Within DFT-r2SCAN, GaSb [Pm-3m] is found to have a density of states N(E) averaged over approximately E<sub>F</sub> ± 0.2 eV of 0.518 states/eV per atom and a Fermi velocity averaged over the Fermi surface of 12.70 10⁵ m/s.

Within LAK, B2 SiRu (pressurized to 3 GPa) is found to have a density of states N(E) averaged over approximately E<sub>F</sub> ± 0.2 eV of 0.118 states/eV per atom.

Within revPBE, trigonal CrMoN<sub>2</sub> [No. 164] is found to have a density of states N(E) averaged over approximately E<sub>F</sub> ± 0.2 eV of 0.648 states/eV per atom and a Fermi velocity averaged over the Fermi surface of 4.523 10⁵ m/s.

Within DFT-r2SCAN, monoclinic ordered Hf<sub>0.25</sub>Zr<sub>0.75</sub>N [No. 12] (+0.8% [010] uniaxial strain) is found to have a density of states N(E) averaged over approximately E<sub>F</sub> ± 0.2 eV of 0.305 states/eV per atom, an elastic strain energy of 0.853 meV per atom and an applied uniaxial stress (σ > 0 for tension) of 2.922 GPa.

Within DFT-r2SCAN, tetragonal La<sub>2</sub>RuAlO<sub>6</sub> [No. 87] is found to have a density of states N(E) averaged over approximately E<sub>F</sub> ± 0.2 eV of 0.338 states/eV per atom, a spin polarization near E<sub>F</sub> of -99.83 % and a maximum site-projected spin moment of 0.758 Bohr magnetons.

tetragonal PbCdSTe [No. 123] (pressurized to 1 GPa) was studied in revPBE, where its density of states N(E) averaged over approximately E<sub>F</sub> ± 0.2 eV equals 0.139 states/eV per atom.

monoclinic ordered NiSi<sub>0.25</sub>Ge<sub>0.75</sub> [No. 6] (+0.8% (010) biaxial strain) was studied in optB88-vdW, where its density of states N(E) averaged over approximately E<sub>F</sub> ± 0.2 eV equals 0.331 states/eV per atom.

Ti2InC [P63/mmc] was studied in DFT-PBE, where its density of states N(E) averaged over approximately E<sub>F</sub> ± 0.2 eV equals 0.308 states/eV per atom.

CaCo2Ge2 [I4/mmm] was studied in DFT-PBEsol, where its density of states N(E) averaged over approximately E<sub>F</sub> ± 0.2 eV equals 0.448 states/eV per atom, its direction-averaged Drude plasma frequency equals 3.763 eV, its basal-plane Drude plasma energy ħω_p equals 3.316 eV, its free-carrier plasma energy in the c direction equals 4.527 eV, its direction-averaged ρλ equals 16.72 10⁻¹⁶ Ω m² and its basal-plane resistivity scaling figure of merit (ρ<sub>0λ</sub>) equals 19.27 10⁻¹⁶ Ω m².

Pt3SSe5 [R3] was studied in DFT (LDA) (remark: doubtful), where its density of states N(E) averaged over approximately E<sub>F</sub> ± 0.2 eV equals 0.228 states/eV per atom.

rhombohedral WTaCAl [No. 160] was studied in DFT-r2SCAN, where its density of states N(E) averaged over approximately E<sub>F</sub> ± 0.2 eV equals 0.703 states/eV per atom and its Fermi velocity averaged over the Fermi surface equals 3.947 10⁵ m/s.

BaPd2P2 [P4/mmm] (at 1 GPa) was studied in DFT-PBE, where its density of states N(E) averaged over approximately E<sub>F</sub> ± 0.2 eV equals 0.281 states/eV per atom.

cubic Nb<sub>6</sub>AlSb [No. 200] (+1% [111] uniaxial strain) was studied in DFT-PBEsol, where its density of states N(E) averaged over approximately E<sub>F</sub> ± 0.2 eV equals 1.324 states/eV per atom, its elastic strain energy equals 0.637 meV per atom and its applied uniaxial stress (σ > 0 for tension) equals 1.209 GPa.

cubic NbP [No. 225] was studied in DFT (LDA) (remark: doubtful), where its density of states N(E) averaged over approximately E<sub>F</sub> ± 0.2 eV equals 0.706 states/eV per atom and its Fermi velocity averaged over the Fermi surface equals 6.890 10⁵ m/s.

Within DFT-r2SCAN, trigonal Hf<sub>3</sub>Nb<sub>3</sub>C<sub>4</sub> [No. 156] is found to have a density of states N(E) averaged over approximately E<sub>F</sub> ± 0.2 eV of 0.596 states/eV per atom.

Within DFT (LDA), cubic LaZn [No. 221] is found to have a density of states N(E) averaged over approximately E<sub>F</sub> ± 0.2 eV of 0.966 states/eV per atom, a Fermi velocity averaged over the Fermi surface of 4.699 10⁵ m/s, a G<sub>H</sub> of 27.39 GPa, a VRH Young's modulus of 71.17 GPa, an elastic stiffness c11 of 78.75 GPa and an elastic stiffness c12 of 49.34 GPa.

orthorhombic IrSi [No. 59] (pressurized to 8 GPa) was studied in vdW-DF-cx, where its density of states N(E) averaged over approximately E<sub>F</sub> ± 0.2 eV equals 0.444 states/eV per atom and its Fermi velocity averaged over the Fermi surface equals 5.161 10⁵ m/s.

Within LAK, IrO2 [P42/mnm] is found to have a density of states N(E) averaged over approximately E<sub>F</sub> ± 0.2 eV of 0.507 states/eV per atom.

orthorhombic TiPtSiGe [No. 31] (+3% [100] uniaxial strain) was studied in DFT-PBEsol (remark: doubtful: the average over energy may be far from the value at the Fermi level itself, and can even change the other way), where its density of states N(E) averaged over approximately E<sub>F</sub> ± 0.2 eV equals 0.391 states/eV per atom.

Within DFT-PBE, hexagonal LiNi<sub>2</sub>Tl [No. 194] is found to have a density of states N(E) averaged over approximately E<sub>F</sub> ± 0.2 eV of 0.611 states/eV per atom.

orthorhombic TiMo [No. 65] was studied in DFT-r2SCAN, where its density of states N(E) averaged over approximately E<sub>F</sub> ± 0.2 eV equals 1.121 states/eV per atom and its Fermi velocity averaged over the Fermi surface equals 4.603 10⁵ m/s.

CoPdCu [P-3m1] (+1.5% biaxial strain in the (0001) plane, other dimensions held) was studied in LAK, where its density of states N(E) averaged over approximately E<sub>F</sub> ± 0.2 eV equals 0.663 states/eV per atom, its spin polarization near E<sub>F</sub> equals -58.25 % and its maximum site-projected spin moment equals 2.124 Bohr magnetons.

Within DFT-PBEsol, NbMo2Se4 [C2/m] (+3% uniaxial strain along [001]) is found to have a density of states N(E) averaged over approximately E<sub>F</sub> ± 0.2 eV of 0.527 states/eV per atom, an elastic strain energy of 6.227 meV per atom and an applied uniaxial stress (σ > 0 for tension) of 3.895 GPa.

Within DFT-PBE, CoNiGe4 [R-3m] (+0.5% uniaxial strain along [0001]) is found to have a density of states N(E) averaged over approximately E<sub>F</sub> ± 0.2 eV of 0.324 states/eV per atom.